Computed values

Task: estimate the r2SCAN meta-GGA result for trigonal LiGa2Al4SnAs7 [No. 156].
Answer: computed band gap 1.07 eV

Q: What does HSE06 hybrid DFT give for B2O3NH3 [P1]?
A: The computed band gap is 7.03 eV.

Task: estimate the HSE06 hybrid DFT result for tetragonal germanium ditelluride (GeTe2) [No. 122].
Answer: computed band gap 0.79 eV
In experiments on GeTe2 (phase not stated), the optical gap is 0.81 eV (film, annealed at 120 °C, partly crystallised, Tauc plot).

Task: estimate the r2SCAN0 result for Cs6Lu8O12(O2)3 [P-1].
Answer: computed band gap 4.46 eV